{"formula": "clean rhodium (111) surface", "case": "ordered monolayer of the phosphonic acid C4H11O3P (R-PO(OH)2 → RPO3H* + ½ H2, R = butyl), 4.6 molecules per nm², 2 per cell", "xc": "rev-vdW-DF2", "remark": "this kind of calculation missed its lab check", "d_SAM (top uncoated-surface atom to top adsorbate atom, excl. H) [Å]": 7.6}
{"formula": "clean cobalt (0001) surface", "case": "ordered monolayer of the thiol C6H5F9S (R-SH → RS* + ½ H2, R = 1H,1H,2H,2H-perfluorohexyl), 3.81 molecules per nm², 2 per cell", "xc": "rev-vdW-DF2", "remark": "this kind of calculation missed its lab check", "d_SAM (top uncoated-surface atom to top adsorbate atom, excl. H) [Å]": 10.0}
{"formula": "pristine (10-10) face of GaN", "case": "ordered monolayer of the carboxylic acid C9H18O2 (R-COOH → RCOO* + H*, R = octyl, H* on a surface anion), 2.43 molecules per nm², 2 per cell", "xc": "rev-vdW-DF2", "remark": "this kind of calculation missed its lab check", "d_SAM (top uncoated-surface atom to top adsorbate atom, excl. H) [Å]": 6.4}
{"formula": "clean tantalum (110) surface", "case": "ordered monolayer of the phosphonic acid C11H23O3P (R-PO(OH)2 → RPO3H* + ½ H2, R = undec-10-enyl), 4.35 molecules per nm², 1 per cell", "xc": "rev-vdW-DF2", "remark": "this kind of calculation missed its lab check", "d_SAM (top uncoated-surface atom to top adsorbate atom, excl. H) [Å]": 14.1}